DFT results

r2SCAN+rVV10 gives K2ScSbTe4 (space group P2/m, #10) (remark: doubtful: it includes the strain energy of another functional's geometry) a heat of formation of -1.05 eV per atom.

HSE gives Na2Bi2O2SSe (space group P4mm, #99) (+1.5% strain along [001], no Poisson relaxation) a calculated bandgap energy of 1.59 eV.

HSE gives ScLa2Y (space group I-4m2) a frequency of the lowest Γ-point optical mode (negative values denote imaginary frequencies) of -41.35 cm^-1.

CAM-B3LYP predicts that SnZn3Se4 (space group R3m) has a V/N of 26.5 Å3/atom.